DFT results

loss of CH3CH(CH2)CH3 from adsorbed Al(CH3CH(CH2)CH3)Br2, giving AlBr2* + CH3CH(CH2)CH3* on Al-terminated D023-ZrAl3(110) was studied in rev-vdW-DF2, where its Al-C bond length in the transition state (breaking bond) equals 2.14 Å, its modulus of the imaginary harmonic frequency of the transition structure on a rigid slab equals 21 1/cm, its q_Bader(ads) at the TS equals -1.18 e and its ΔZPE‡ (forward) equals -0.03 eV.